Calculated properties

DFT-LDA gives Zr2MnS4 (space group Fd-3m) (moments aligned ferromagnetically) a density of states within about 0.4 eV of the Fermi energy of 0.602 states/eV per atom, a DOS spin polarization near EF of -30.74 % and a maximum local spin moment of 3.622 μB.

r2SCAN-L predicts that Ag3Cd2PO6 (space group C2/m) (remark: doubtful) has a hole effective mass (harmonic mean over directions) of 1.669 m0.

r2SCAN meta-GGA predicts that Pb3HgSe4 (space group P1) has a mass density of 8.085 g/cm³, an avg. NN distance rNN of 2.804 Å, a cell parameter a of 7.570 Å, a lattice parameter b of 8.549 Å, a unit-cell edge length c of 8.696 Å and a Se-site bond distance averaged over the first neighbor shell of 3.042 Å.

DFT (PBEsol) gives ZrPt2Si2 (space group I4/mmm) a heat of formation of -0.89 eV atom⁻¹.

MACE-MPA-0 (machine-learned potential) predicts that InAl4As4Sb (space group I-4m2) ((001) biaxial strain, ε = +0.8%) has an E_strained − E_unstrained of 0.740 meV/atom and a mean in-plane stress σ∥ (positive = tensile) of 0.571 GPa.

r2SCAN meta-GGA predicts that Sc4TiCd5 (space group P4/mmm) (+1% biaxial strain in the (110) plane, other dimensions held) has a net magnetization of 0.15 Bohr magnetons per atom.

PET-OMAD-S (machine-learned potential) predicts that Y3Rh2CuIn3 (space group P-62m) has a bulk modulus of 93 GPa.

MACE-MPA-0+D3(BJ) (machine-learned potential) predicts that CdHgZn4S6 (space group P3m1) has a volume per atom of 21.4 Å³/atom.

HSE06 hybrid DFT gives CoPtIr2Ge2Si6 (space group Pm) ((001) biaxial strain, ε = -2%) a density of states within about 0.4 eV of the Fermi energy of 0.225 states/eV per atom, an E_strained − E_unstrained of 4.587 meV/atom and a mean in-plane stress σ∥ (positive = tensile) of -2.343 GPa.

r2SCAN meta-GGA predicts that CrRu3 (space group Pmm2) has a cell parameter a of 2.690 Å, a lattice parameter b of 4.212 Å, a unit-cell edge length c of 4.615 Å, a mass density of 11.28 g/cm³ and an avg. NN distance rNN of 2.600 Å.

PET-OMat-S (machine-learned potential) gives Ge4SnS2Se3 (space group R-3m) a volume per atom of 22.6 Å³/atom.

MACE-MPA-0 (machine-learned potential) gives Cd2HgS3 (space group Imm2) an isotropic shear modulus μ (Hill approximation) of 14.74 GPa, a VRH Young's modulus of 40.28 GPa, a Hill-averaged Poisson ratio of 0.367, a longitudinal sound velocity vl (polycrystalline) of 3.592 km s⁻¹, a polycrystalline transverse sound velocity of 1.647 km s⁻¹ and a θD from elastic constants of 185.2 K.